Simulation summary

Cu7MgGe8O24 (space group P2/m) was studied in PBEsol, where its incompressibility equals 36 GPa.

Ru2ZnIn4Sn (space group P42/m) was studied in HSE06, where its theoretical band gap equals 0.50 eV.